Simulation summary

Al2In2As3Sb in Pmm2, No. 25 by PBEsol => ρ_calc 4.884 g/cm3, mean NN distance 2.542 Å, unit-cell parameter a 4.243 Å, cell parameter along the b axis 8.458 Å, lattice constant c 5.970 Å, Al–neighbour distance averaged over the 4 closest atoms 2.529 Å
In2SeS in P63mc, Cd substituting for In (next to 1 In and 3 Se), 1 in 16 by BLYP+D3 (remark: doubtful) => total spin magnetic moment of the cell 0.000 μ_B, maximum local spin moment 0.000 μ_B
tetragonal LaVO4 in I41/amd, (100) surface, 7.5 Å film by r2SCAN => ionization energy 7.31 eV
Li3OCl in Pm-3m, No. 221, neutral chlorine vacancy, 40-atom supercell, referenced to the pure elements by LDA => formation energy E_f 4.86 eV
Al4CuAu(110) slab in Cmme, No. 67, 11.0 Å thick layer by PBEsol => specific surface energy 1.04 J/m^2
NbV2N3 in P-6m2, No. 187, neutral native nitrogen interstitial, 24-atom supercell by LDA => D(E) averaged from about 0.4 eV below to about 0.4 eV above EF 0.313 states/eV per atom
CrTa3Se8, isolated sheet by r2SCAN => D(E) averaged from about 0.4 eV below to about 0.4 eV above EF 0.297 states/eV per atom, spin polarization near the Fermi level -22.17 %, maximum local spin moment 2.261 μ_B
Sb2Se3 in Pnma, No. 62, isolated sheet, layer number N = 1 by PBE+D3(BJ) => calculated energy gap 0.81 eV [measured: bulk Sb2Se3 (orthorhombic, Pnma): band gap = 1.2 eV (0 K, approximate)]
TiS2 in P-3m1, No. 164, isolated sheet, 2-layer by PBE+D3(BJ) => electron work function 5.80 eV
GaBP2 in P-4m2 by PBEsol (remark: doubtful: the cell and its end members may not have kept one structure) => alloy formation enthalpy from the F-43m parent compounds BP and GaP 217.9 meV/atom
CrNbHfN3 in P3m1, No. 156 by PBE => GH 97.67 GPa, Hill-averaged Young's modulus 256.4 GPa, elastic stiffness c11 472.4 GPa, elastic stiffness c12 199.5 GPa, elastic stiffness c13 123.5 GPa
Sn2AsPCl2 in Pm, No. 6, isolated sheet, 2-layer by PBEsol+D3(BJ) (remark: doubtful) => ionization energy 4.53 eV
α-Si3N4, carbon replacing nitrogen (site 4 of 4), 1/16 substitution by PBE => total spin magnetic moment of the cell 1 μ_B, maximum local spin moment 0.230 μ_B
CdZn in P-6m2 by PBE => V/N 19.0 Å^3/atom
Cd2Mn3Te5 in Cm, Sb substituting for Te (site 4 of 5), 1 in 15 by PBEsol (remark: not the ground state) => total spin magnetic moment of the cell 43.99 μ_B, maximum local spin moment 4.284 μ_B
BAs in P63/mmc, No. 194, isolated sheet, 4-layer by LDA (remark: doubtful) => electron work function 5.23 eV
Al2AsSb(11-20) slab in R3m, No. 160, 6.3 Å thick layer by HSE06@PBE => CBM depth below vacuum 4.73 eV
Ti3ZrSi8 in Amm2, No. 38, neutral zirconium antisite on the titanium site (site 1 of 2), 36-atom supercell by PBEsol => D(E) averaged from about 0.4 eV below to about 0.4 eV above EF 0.281 states/eV per atom
Zr2Zn(101) slab in I4/mmm, No. 139, 12.6 Å thick layer by PBE => mean NN distance 2.921 Å, slab thickness d between the centres of the outermost atoms 11.14 Å, minimum atomic pair distance r_min 2.884 Å
Zr2Hf2N3 in R3m, No. 160, neutral nitrogen vacancy (next to 6 Zr), biaxial ε∥ = -0.8%, (0001) plane in the ordered lattice's basis, cell size 28 atoms, μi at pure-element values by MACE-MPA-0 (machine-learned potential) => formation energy E_f 3.43 eV
beta-NbNO(010) slab, 5.0 Å thick layer by HSE06@PBE => ionization energy 3.93 eV
GeSi2O6 in C2, No. 5, neutral oxygen vacancy (site 1 of 3), 36-atom supercell, referenced to the pure elements by PBE+D3 (remark: doubtful: it includes the strain energy of another functional's geometry) => formation energy E_f 4.07 eV
SrCdSbF in P4/nmm, (100) surface, 4.4 Å film by PBE+D3(BJ) => CBM depth below vacuum 3.21 eV
AgZn2Sr(110) slab in P4/mmm, No. 123, 12.1 Å thick layer by RPBE => D(E) averaged from about 0.2 eV below to about 0.2 eV above EF 0.500 states/eV per atom